Computed values

Compound; System; Method; Remark; ΔE vs. 0.75 CaTiO3 (perovskite) + 0.25 CaZrO3 (perovskite) [meV per formula unit]
Zr-alloyed CaTiO3 perovskite with 2 Zr on the Ti sublattice per 8 formula units; single quasi-random supercell, zero stress; HSE06 on r²SCAN+rVV10 geometries; not checked against measurements; 62.3